DFT results

formula  space group  system  functional  remark  total-energy difference E − E(ordered P3m1) [meV/atom]
S3SeW2  P-6m2  P-6m2 ordered phase, 15% dissimilar pairs  PBE+D3(BJ)  -  2.023
Mo2SSe3  P-6m2  -  GFN1-xTB (tight binding)  doubtful: it relaxed to a cell whose proportions differ from the given one's by over 8%  -7.659
In4SSe3  P-3m1  P-3m1 ordered phase, 0% dissimilar pairs  r2SCAN+D3(BJ)  doubtful: it includes the strain energy of another functional's geometry  -0.303
Ga4S3Se  P-3m1  P-3m1 ordered phase, 0% dissimilar pairs  PBE+D3(BJ)  -  -0.085